MnTiO4 in P-421m, no. 113 | r2SCAN+U | max. atomic moment: 2.57 μB | saturation magnetic polarisation J_s: 0.00 T | energy gain of the FM state over the most stable alternative spin configuration: -8 meV per magnetic atom
Tl2Cd5Te8 in I-4m2, no. 119 | r2SCAN+rVV10 | compression modulus: 33 GPa
Cu2AlTe3 in Cmc21, no. 36 | GGA-PBEsol | net magnetic moment μ: 0.00 Bohr magnetons per atom
Sc4Ir3Sn in P4/mmm, no. 123, (1 1 2) facet | RPBE | ΔE_ads of undissociated N2 at the RPBE level: -0.26 eV
RbKPbSnBr2Cl4 in P-1, no. 2, (1 -1 0) facet | r2SCAN+rVV10 | E_surf: 0.23 J/m^2
MgMoN2 in R3m, no. 160 | r²SCAN | compression modulus: 260 GPa
Ni2Si3 in P63/mmc, no. 194 | r²SCAN | rigidity modulus: 72 GPa | Young's modulus (Y): 189 GPa
Be4BPS4 in R3m, (11-23) surface | r²SCAN (remark: may be polar) | E_surf: 1.03 J/m^2